rutile stannic oxide [P42/mnm], Ni dopant on a Sn site, in the growth that favours it most; r2SCAN with HSE06 band edges; defect formation energy at mid-gap: 2.14 eV
monoclinic barium trimolybdate [P21/c], Ba vacancy hopping, ion charge: 2, path: the easiest; r2SCAN on a learned potential's paths; migration energy barrier: 2.09 eV
Gd2S3-type yttrium(III) oxide, Zr dopant on an Y site, site 4c at 0.26 0.25 0.95, in the growth that favours it most; r2SCAN with HSE06 band edges (remark: further charges may be stable); formation energy at the VBM for charge state +1: -3.56 eV
rhombohedral Ba3W2O9 [R-3m], O vacancy defect, site 18h at 0.16 0.84 0.56; r2SCAN with HSE06 band edges (remark: further charges may be stable; By its imaginary polar vibration the perfect crystal would distort at 0 K, and these numbers are for the undistorted form); zero-phonon transition energy for hole capture by the q = +1 defect: 3.46 eV; relaxation energy for hole capture in charge state +1: 1.31 eV; ⟨ħω⟩ (h⁺ capture, initial q = +1): 62 meV; lower bound on the electron–phonon coupling strength (Huang–Rhys S) for hole capture at defect charge +1: 21.2; classical NMP hole-capture barrier (initial charge state +1): 0.88 eV; photoluminescence peak energy for radiative recombination of a valence-band hole with the defect in charge state +1: 2.15 eV
hexagonal Ba3MgSb2O9 [P63/mmc], Sm dopant on a Ba site, site 2b at 0 0 0.25; r2SCAN with HSE06 band edges; number of unpaired electrons outside 4f shells in charge state +1: 0.00; number of unpaired electrons outside 4f shells in charge state 0: 1; number of unpaired electrons outside 4f shells in charge state -1: 0.00
Sn0.489Ca0.511Te [Fm-3m], random substitutional alloy; r2SCAN+rVV10; atomic volume: 32.2 Å^3/atom
monoclinic SrMgB2O5 [P21/c], Li dopant on a Sr site, in the growth that favours it most; r2SCAN with HSE06 band edges (remark: further charges may be stable); formation energy at the VBM for charge state 0: 2.05 eV; formation energy at the VBM for charge state -1: 4.00 eV
delafossite copper gallium oxide, Cu diffusing interstitially, ion charge: 1, path: the easiest; r2SCAN on a learned potential's paths; migration energy barrier: 0.09 eV
wurtzite aluminum antimonide, (11-20) slab, top layer AlSb, then AlSb; r2SCAN+rVV10; theoretical surface band gap: 1.11 eV
rhombohedral Fe3Rh4Zn [R-3m], (0001) slab, top layer Rh, then Fe and Rh; r²SCAN; workfunction: 4.46 eV
tetragonal copper iron tin sulfide [I-42m], (101) slab, top layer a half layer of Sn, then S, from the bulk band edges; HSE06; E_vac − E_CBM: 4.40 eV
monoclinic C12H10N2O4SZn [C2/c], (011) slab, top layer H (out of CH3), then N (out of HNO), CH (out of C2H), C (out of C2H), H, HO (out of HNO), CH2 (out of CH3) and H; r2SCAN+rVV10; energy of filled surface states above the top of the valence band: 1.14 eV; energy of the lowest unoccupied surface state below the CBM: 0.72 eV; mean tensile surface stress (τ11 + τ22)/2: -0.1 N/m
AlSnSbO6 [P-31c], N on O's site; r2SCAN with HSE06 band edges (remark: further charges may be stable); (2+/3+) charge transition level above the VBM: 0.33 eV; (2+/3+) charge transition level below the CBM: 3.23 eV; (0/2+) charge transition level above the VBM: 1.22 eV; (0/2+) charge transition level below the CBM: 2.35 eV; (1−/0) charge transition level above the VBM: 3.03 eV; (1−/0) charge transition level below the CBM: 0.53 eV
ferroelectric orthorhombic hafnium dioxide, interstitial P atom; HSE06; (3+/5+) charge transition level above the VBM: 2.55 eV; (3+/5+) charge transition level below the CBM: 3.53 eV; (1+/3+) charge transition level above the VBM: 3.50 eV; (1+/3+) charge transition level below the CBM: 2.58 eV; (1−/1+) charge transition level above the VBM: 3.85 eV; (1−/1+) charge transition level below the CBM: 2.23 eV
NdMgSn [I4/mmm], (101) surface, ending in half a plane of Mg over Nd; r²SCAN; E_surf: 1.25 J m-2
cubic GaNb4S8 [F-43m], (110) slab, top layer 2 S, then Nb; r²SCAN; mean tensile surface stress (τ11 + τ22)/2: 0.3 N/m